Computed values

compound  symmetry  system  functional  conduction-band effective mass [m_0]
MgCu2SiSe4  Pmn21  -0.5% uniaxial strain along [010]  DFT (PBEsol)  0.12